Calculated properties

We ran rev-vdW-DF2 on SiClI$_{3}$ on tetragonal MoSi$_{2}$(112) with Si termination (remark: an adsorbate has partly split) and found that its shortest bond from adsorbate I to surface Si is 2.58 Å, its Cl-Si bond length within the adsorbate is 2.13 Å and its longest Si-I bond length within the adsorbate is 3.12 Å.